Simulation summary

[r2SCAN+rVV10] triclinic C19H30I2N5Rh [P1]: volume = 9.8 Å³ per atom